{"formula": "fluorine-passivated Si(111) surface with one F per outermost Si atom", "case": "surface Si atom (bonded to 3 Si, and to Cl of the adsorbate; 1.6 Å below the adsorbate-free surface's top heavy atom) beside reacted ZrCl4 (split into Cl3FZr (with F from the slab, on F) and Cl (on Si)), coverage 0.87 per nm²", "xc": "r2SCAN+rVV10", "remark": "an idealized termination; other products may be lower", "shortest bond length Si-Si [Å]": 2.33, "longest bond length Si-Si [Å]": 2.36, "bond length Si-Cl (to the adsorbate) [Å]": 2.08}
{"formula": "amorphous Hf2Si2O5N2", "case": "reaction Si-N + HBr → Si-Br + H-N of one molecule with one Si-N bond, at one 1.78 Å bond picked for a low product and as typical, with the attacked Si bonded to 3 O and 1 N, and the leaving N to 3 Si at angles of 116° and 120° to the bond, with the molecule beside it, before it reacts", "xc": "r2SCAN+rVV10", "remark": "a learned potential made the glass; other bonds change too", "Bader charge of the attacked Si [e]": 3.19, "Bader charge of the leaving N [e]": -2.29, "Bader charge of the molecule's Br [e]": -0.21, "Bader charge of the transferred H [e]": 0.22}
{"formula": "the reaction IrO(Cp)* → Ir(Cp)* + O* on Ir(211)", "xc": "harmonic transition-state theory on rev-vdW-DF2", "remark": "this method missed its lab check on barriers; an adsorbate's ring lies on the surface, and has nearly left its metal", "log10 of the forward rate constant in s⁻¹ (200 °C)": 9.1, "log10 of the forward rate constant in s⁻¹ (300 °C)": 9.7, "log10 of the forward rate constant in s⁻¹ (400 °C)": 10.2}
{"formula": "HCN adsorbed on the Al/Co-terminated (110) surface of CoAl precovered with Al at 14.3 nm⁻²", "case": "0.91 nm² cell", "xc": "optB88-vdW//rev-vdW-DF2", "remark": "the same calculation in rev-vdW-DF2 missed its lab check on clean surfaces", "adsorption energy (negative if bound) [eV]": -1.79, "change in adsorption energy from the clean surface (positive if weaker) [eV]": 0.38}
{"formula": "BN", "sg": "F-43m", "case": "cleavage on the (111) plane, with a stepped cut in a cell of 5.11 × 5.11 Å at 60°", "xc": "r2SCAN", "remark": "not checked against measurements; may depend on the slab's thickness; the slab has begun to turn into another phase", "relaxed work of separation (both faces together, for the lowest structure found in r2SCAN) [J/m²]": 8.44}
{"formula": "excess Sb atom in a SiC:H dielectric with 42% H", "case": "mean over cells' lowest sites", "xc": "DD-PBE0 on r2SCAN geometries", "remark": "not checked against measurements; the glass is a bond-switching model", "transition level above valence band (+1/0) [eV]": 1.50, "transition level above valence band (0/-1) [eV]": 2.67}
{"formula": "baddeleyite-type hafnium oxide", "case": "tin replacing hafnium paired with yttrium replacing hafnium (SnHf–YHf), charge 0, spin 1/2, about C1 symmetry, nucleus: O with 3 Hf at 2.16 to 2.20 Å and 1 O at 2.23 Å, with the most spin", "xc": "HSE06", "principal ¹⁷O hyperfine value (smallest in size) [MHz]": 37.8, "principal ¹⁷O hyperfine value (middle in size) [MHz]": 38.4, "principal ¹⁷O hyperfine value (largest in size) [MHz]": -248, "core-polarization part of the isotropic ¹⁷O hyperfine coupling [MHz]": 81.6}
{"formula": "trigonal ditungsten carbide", "sg": "P-31m", "case": "lanthanum diffusing by the vacancy mechanism, on W's site, paired with a vacancy of W", "xc": "r2SCAN", "remark": "this method missed its lab check", "activation energy of diffusion at a fixed vacancy concentration [eV]": 1.97}
{"formula": "gas-phase protolytic ligand exchange between ReCl5 and HN(CH3)2 forming Re(N(CH3)2)Cl4 and HCl", "xc": "ωB97X-D3(BJ)", "Re-N distance (new bond in the first product) [Å]": 1.83, "Re-N Mayer bond order (new bond in the first product)": 1.44, "Hirshfeld charge on the Re in the first product [e]": 0.49, "H-Cl distance (new bond in the second product) [Å]": 1.28, "H-Cl Mayer bond order (new bond in the second product)": 0.99}
{"formula": "a-Ru54W36C10", "case": "melt-quenched, atoms at rest", "xc": "r2SCAN + Kubo-Greenwood on PBEsol geometries", "remark": "this method missed its lab check on glasses; a learned potential made the glass", "residual resistivity [μΩ cm]": 128}
{"formula": "substoichiometric polar Pca2_1 ZrO2 with uncompensated oxygen vacancies occupying 3.12% of the O sublattice", "case": "clamped to the polar phase's (111) plane at 0% biaxial strain, in its own lowest orientation, Zr32O62 cell", "xc": "r2SCAN", "remark": "not checked against measurements", "energy relative to the polar Pca21 film [meV per formula unit]": 0.0}
{"formula": "Ca at the Σ3 (111)[1-10] symmetric tilt grain boundary of bcc Mo", "case": "substituting for Mo 3.8 Å from the boundary plane, one solute atom per 0.69 nm²", "xc": "r2SCAN", "remark": "this method missed its lab check", "segregation energy from a substitutional site in bulk Mo (negative if bound) [eV]": 0.27}
{"formula": "lone Ti adatom on 1.5% biaxially compressed Cu(110)", "xc": "r2SCAN+rVV10", "remark": "not checked against measurements", "hopping diffusion barrier in the easiest direction [eV]": 0.211, "hopping diffusion barrier in the second easiest direction [eV]": 1.456, "barrier for exchange with a surface atom [eV]": 0.249}
{"formula": "4H-SiC", "sg": "P63mc", "case": "P on Si's site next to vanadium (V, which isn't a vacancy) on Si's site, 4H polytype, charge +1, spin 1/2, on the quasi-cubic site of Si and the quasi-cubic site of Si, about C1 symmetry, nucleus: Si with 4 C at 1.88 to 1.90 Å, 3.13 Å from the atom with the most spin, mean of 2 alike", "xc": "r2SCAN on HSE06 geometries", "remark": "the isotropic part lacks core polarization", "isotropic ²⁹Si hyperfine coupling a [MHz]": -25.3, "axial ²⁹Si hyperfine coupling b (A∥ = a + 2b) [MHz]": -1.27}
{"formula": "cubic rhodium", "sg": "Fm-3m", "case": "random distribution of Pt on the Rh sublattice, 5.8 per 100 lattice sites", "xc": "PBEsol", "density [g/cm³]": 13.3, "volume change from the perfect crystal with as many sites (uncertain by 0.5 points or more) [%]": 0.6}
{"formula": "α-Al2O3", "sg": "R-3c", "case": "Zn on Al's site next to Zn on Al's site, charge 0, spin 1, about Ci symmetry, nucleus: O with 3 Al at 1.83 to 1.94 Å and 1 Zn at 1.93 Å, 2.82 Å from the atom with the most spin, mean of 2 alike", "xc": "HSE06", "remark": "HSE06, which gave the structure, may spread the hole too far", "isotropic ¹⁷O hyperfine coupling a [MHz]": -5.14, "axial ¹⁷O hyperfine coupling b (A∥ = a + 2b) [MHz]": -6.40, "quadrupole coupling eQVzz/h of ¹⁷O [MHz]": 3.04, "field-gradient asymmetry η": 0.74, "net spin on the atom (in its Voronoi cell) [electrons]": 0.071, "net s spin on the atom (in its PAW sphere) [electrons]": 0.002}
{"formula": "α-cristobalite SiO2(101) with 4.9 F per nm², then modified (added HF: 3.7 per nm²)", "case": "recoil ejection of SiF2(OH) from the surface, kick along the outward normal to the group SiF2(OH) as a whole, which has 1 Si-O bond to the surface and whose Si lies 1.03 Å below the highest atom, 1.63 nm² cell at 0 K, one trajectory after a recoil of 13.49 eV", "xc": "r2SCAN molecular dynamics", "largest displacement in the slab (as the SiF2(OH) comes clear) [Å]": 1.77}
{"formula": "gas-phase reaction TiCpCl3 → TiCl3 + Cp", "xc": "PBE0-D3(BJ)", "remark": "not checked against measurements", "reaction entropy at 298 K and 1 bar [J/(mol K)]": 197}
{"formula": "gas-phase ligand exchange Mo((CH3)3CN)2Cl2 + AlH3 → MoH((CH3)3CN)2Cl + AlH2Cl", "xc": "transition-state theory with Eckart tunneling on ωB97M-V//ωB97X-D3(BJ)", "remark": "not checked against measurements; in ωB97M-V at 300 °C it's limited by collisions, so only an upper bound; overstated, as the saddle lies below the reactants; the pair may be trapped as a complex", "log10 of the rate constant in cm³ molecule⁻¹ s⁻¹ (100 °C, high-pressure limit)": -9.4, "log10 of the rate constant in cm³ molecule⁻¹ s⁻¹ (200 °C, high-pressure limit)": -9.3, "log10 of the rate constant in cm³ molecule⁻¹ s⁻¹ (300 °C, high-pressure limit)": -9.3, "log10 of the rate constant in cm³ molecule⁻¹ s⁻¹ (400 °C, high-pressure limit)": -9.2}
{"formula": "a-Zn2SiO4", "case": "reaction Zn-O + HF → Zn-F + H-O of one molecule with one Zn-O bond, lowest found in a search over such bonds", "xc": "r2SCAN on r2SCAN+rVV10 geometries", "remark": "the same calculation in r2SCAN+rVV10 missed its lab check on reaction energies; a learned potential made the glass; the search is unsure in glasses with a metal; the attacked bond doesn't fully break", "reaction energy (from the free gas and the empty glass, negative if favourable) [eV]": -1.58}
{"formula": "bare SnO2(110) in the rutile structure", "case": "ordered monolayer of the carboxylic acid C5H10O2 (R-COOH → RCOO* + H*, R = butyl, H* on a surface anion), 2.33 molecules per nm², 1 per cell", "xc": "rev-vdW-DF2", "remark": "this kind of calculation missed its lab check; sensitive to the slab's thickness; such tilts were far too large", "tilt of the tails from the surface normal [degrees]": 85}
{"formula": "tetragonal dititanium nitride", "sg": "P42/mnm", "case": "Cl bound to the Ti vacancy, Cl next to 5 Ti and 4 N", "xc": "r2SCAN", "remark": "rough, from a coarse k-mesh", "relaxation volume [Å³]": 5.9}
{"formula": "gaseous Ta(OEt)4", "case": "name: tetraethoxotantalum", "xc": "binary-encounter-Bethe (BEB) theory on G0W0 levels//ωB97X-D3(BJ)", "remark": "not checked against measurements", "electron-impact ionization rate coefficient (Maxwellian electrons, kT = 2 eV) [m³/s]": 1.3e-15, "electron-impact ionization rate coefficient (Maxwellian electrons, kT = 3 eV) [m³/s]": 8.4e-15, "electron-impact ionization rate coefficient (Maxwellian electrons, kT = 5 eV) [m³/s]": 4.9e-14, "electron-impact ionization rate coefficient (Maxwellian electrons, kT = 10 eV) [m³/s]": 2.5e-13}
{"formula": "Ag at the Ir(111)/3C-SiC(111) coincidence interface with Si-terminated SiC", "case": "one solute atom per 0.77 nm², matched at 4:3 surface cells, rotated by 30°, SiC strained by 1.9% and 1.9%", "xc": "r2SCAN", "remark": "not checked against measurements; an idealized interface, with no sites tried inside the SiC; the conductor would break within itself first; includes a transfer of charge that parted faces wouldn't have", "free-surface segregation energy from a substitutional site in bulk Ir (negative if bound) (solute on the SiC fracture surface) [eV]": -1.36}